Computed values

Task: estimate the r2SCAN meta-GGA result for lithium tantalate [#127].
Answer: formation energy -2.87 eV per atom
When LiTaO3 (hexagonal, R3c) is measured, the formation enthalpy is -1419.2 kJ/mol (298 K).

Task: estimate the r2SCAN meta-GGA result for lanthanum yttrium gallium oxide (LaYGa₂O₆) [#164] (remark: doubtful: it includes the strain energy of another functional's geometry).
Answer: formation energy -2.93 eV per atom

Q: What does DFT-LDA give for ordered KCuCl₁.₅Br₁.₅ [#8]?
A: The formation energy is -1.41 eV per atom.

Q: What does GGA-PBE give for Al₂AsN [#216] (remark: doubtful: it includes the strain energy of another functional's geometry)?
A: The formation energy is -0.49 eV per atom.

Q: What does MACE-MPA-0 (machine-learned potential) give for Mg2Zn3Te5 [R3m]?
A: The formation energy is -0.65 eV per atom.

Q: What does revPBE give for Mg2CdZn3O6 [Cm]?
A: The formation energy is -1.71 eV per atom.

Q: What does SevenNet-0 (machine-learned potential) give for cubic calcium titanate?
A: The formation energy is -3.12 eV per atom.
When CaTiO3 (β) is measured, the formation enthalpy is -1660.6 kJ/mol, or -3.4423 eV/atom (298 K).

Q: What does rev-vdW-DF2 give for NbPtSe₂Te₂ [#10]?
A: The formation energy is -0.36 eV per atom.

Task: estimate the PBE+D3(BJ) result for WSTe [#164].
Answer: formation energy -0.43 eV per atom

Q: What does r2SCAN meta-GGA give for YMn₂Ge₂C [#123] (FM ordering) (remark: doubtful: it includes the strain energy of another functional's geometry)?
A: The formation energy is -0.37 eV per atom.

Q: What does MACE-MPA-0 (machine-learned potential) give for Ge₃C [#156]?
A: The formation energy is 0.48 eV per atom.

Task: estimate the GGA-PBEsol result for CuPt-ordered InGaSb2 [R3m].
Answer: formation energy -0.08 eV per atom

Q: What does rev-vdW-DF2 give for ordered CuSn₀.₅Ge₀.₅O₂ [#8]?
A: The formation energy is -0.90 eV per atom.

Task: estimate the GGA-PBE result for ordered Mg₂SbBr₀.₅Cl₀.₅ [#10] (remark: doubtful: the cells may differ in a second way, such as a distortion that only some of them made, so their differences needn't come from the stated change).
Answer: formation energy -0.81 eV per atom

Task: estimate the DFT-LDA result for AuIn₄ intermetallic [#139] (remark: doubtful: it includes the strain energy of another functional's geometry).
Answer: formation energy -0.04 eV per atom

Q: What does RPBE give for ordered CdS₀.₈Se₀.₂ [#119]?
A: The formation energy is -0.64 eV per atom.